Q: What does GGA-PBEsol give for Cl diffusion along the Σ13 (510)[001] STGB in bcc Mo (remark: the same calculation in r2SCAN missed its lab check)?
A: The substitutional Cl energy relative to the most stable Cl site there is 0.00 eV and the energy of the Cl interstitial/interstitialcy relative to the lowest-energy Cl configuration there is 0.13 eV.

Task: estimate the RPBE result for Cl diffusion along the Σ7 (111) twist grain boundary in fcc Cu (remark: the same calculation in r2SCAN missed its lab check).
Answer: substitutional Cl energy relative to the most stable Cl site there 0.00 eV, relative stability of the Cl_Cu–V_Cu pair (energy above the most stable Cl state there) 0.05 eV and energy of the Cl interstitial/interstitialcy relative to the lowest-energy Cl configuration there 1.51 eV

Task: estimate the GGA-PBEsol result for Cl diffusion in bulk fcc Au (remark: the same calculation in r2SCAN missed its lab check).
Answer: substitutional Cl energy relative to the most stable Cl site there 0.00 eV and relative stability of the Cl_Au–V_Au pair (energy above the most stable Cl state there) 0.00 eV